r2SCAN meta-GGA run on InB2P2As (11-20) (P3m1, trigonal), slab thickness = 3.5 Å finished: surface energy per unit area = 0.4 J/m²
r2SCAN+SOC run on YMnFeSi2 (100) (I-4m2, tetragonal), slab thickness = 3.8 Å (remark: doubtful: it includes the strain energy of another functional's geometry) finished: surface energy per unit area = 1.9 J/m²
r2SCAN meta-GGA run on Ca2BiF (001) (P21/c, monoclinic), slab thickness = 13.8 Å finished: surface energy per unit area = 0.4 J/m²
MACE-MPA-0 (machine-learned potential) run on lead dioxide (100) (Pnma, orthorhombic), slab thickness = 4.1 Å finished: surface energy per unit area = 0.5 J/m²
rev-vdW-DF2 run on WMo (111) (Fd-3m, cubic), slab thickness = 14.5 Å (remark: doubtful: it includes the strain energy of another functional's geometry) finished: surface energy per unit area = 3.7 J/m²
DFT (PBEsol) run on KAg2SbSe4 (100) (I-42m, tetragonal), slab thickness = 10.5 Å (remark: doubtful: the cells may differ in a second way, such as a distortion that only some of them made, so their differences needn't come from the stated change) finished: surface energy per unit area = 0.1 J/m²
HSE06 hybrid DFT run on Zr4NbPd3 (110) (P4/mmm, tetragonal), slab thickness = 4.8 Å (remark: doubtful: it includes the strain energy of another functional's geometry) finished: surface energy per unit area = 1.6 J/m²
r2SCAN+SOC run on La5IrGa2 (010) (Pbam, orthorhombic), slab thickness = 6.0 Å (remark: doubtful: it includes the strain energy of another functional's geometry) finished: surface energy per unit area = 0.8 J/m²
PET-OMat-S (machine-learned potential) run on BaCaNi4Ge2 (11-20) (P-6m2, hexagonal), slab thickness = 8.1 Å finished: surface energy per unit area = 1.0 J/m²
r2SCAN+D3(BJ)-ATM run on Sc3GaAlN5 (Imm2), (010) surface, 8.8 Å film finished: surface energy per unit area = 1.3 J/m²
PBEsol+SOC run on Gadox (gadolinium oxysulfide), (11-20) facet, slab thickness = 5.7 Å finished: surface energy per unit area = 1.2 J/m²
DFT (PBEsol) run on W2GeSi3 (001) (P21/m, monoclinic), slab thickness = 7.9 Å finished: surface energy per unit area = 2.5 J/m²
MACE-MPA-0 (machine-learned potential) run on VW2CN2 (P-6m2), (11-20) surface, 4.3 Å film finished: surface energy per unit area = 2.3 J/m²
PET-OMAD-S (machine-learned potential) run on ScPd4Au (100) (Cmmm, orthorhombic), slab thickness = 6.0 Å finished: surface energy per unit area = 1.7 J/m²
HISS run on Sr2CuO2ClI (100) (I4mm, tetragonal), slab thickness = 5.9 Å (remark: doubtful: it includes the strain energy of another functional's geometry) finished: surface energy per unit area = 0.9 J/m²
r2SCAN meta-GGA run on CdHgSSe (11-20) (P3m1, trigonal), slab thickness = 8.5 Å finished: surface energy per unit area = 0.3 J/m²
EAM (force field) run on Co2NiCu3 (P3m1), (11-20) surface, 3.7 Å film finished: surface energy per unit area = 2.0 J/m²
r2SCAN meta-GGA run on Nb3Au (110) (P4/mmm, tetragonal), slab thickness = 11.9 Å finished: surface energy per unit area = 2.0 J/m²
CHGNet 0.3.0 (machine-learned potential) run on Nb2VAu (P4/mmm), (110) surface, 11.4 Å film finished: surface energy per unit area = 1.4 J/m²
DFT-LDA run on Ti3Te4 (C2/m), (110) surface, 7.1 Å film finished: surface energy per unit area = 0.9 J/m²
r2SCAN+SOC run on Cs2ThH2S4 (P-1), (110) surface, 9.8 Å film (remark: doubtful: it includes the strain energy of another functional's geometry) finished: surface energy per unit area = 0.4 J/m²
r2SCAN meta-GGA run on TiW2CrN2 (110) (P4mm, tetragonal), slab thickness = 6.3 Å finished: surface energy per unit area = 2.3 J/m²
PET-OMat-S (machine-learned potential) run on Mg2NiSi (P63/mmc), (10-10) surface, 3.5 Å film finished: surface energy per unit area = 1.2 J/m²
HISS+SOC run on In4GaP4As (100) (I-4m2, tetragonal), slab thickness = 8.2 Å (remark: doubtful: it includes the strain energy of another functional's geometry) finished: surface energy per unit area = 0.7 J/m²
r2SCAN+SOC run on Ta3Al2C (001) (P4132, cubic), slab thickness = 8.8 Å finished: surface energy per unit area = 3.0 J/m²
DFT (PBEsol) run on NbVB (100) (I4/mmm, tetragonal), slab thickness = 8.2 Å finished: surface energy per unit area = 3.5 J/m²
DFT (PBEsol) run on NaInSe2 (11-20) (R-3m, rhombohedral), slab thickness = 6.0 Å finished: surface energy per unit area = 0.5 J/m²
EAM (force field) run on Ag6Cu (R-3), (11-20) surface, 11.2 Å film finished: surface energy per unit area = 1.2 J/m²
BEEF-vdW run on BaMgAsH (P4/nmm), (100) surface, 11.0 Å film finished: surface energy per unit area = 0.8 J/m²
DFT (PBEsol) run on BaPtGe (P213), (001) surface, 10.1 Å film finished: surface energy per unit area = 1.0 J/m²
DFT (PBEsol) run on dihafnium selenide (0001) (P63/mmc, hexagonal), slab thickness = 12.2 Å finished: surface energy per unit area = 2.6 J/m²
WC run on L12 Fe3Ge (111), slab thickness = 8.3 Å (remark: doubtful: it includes the strain energy of another functional's geometry) finished: surface energy per unit area = 1.8 J/m²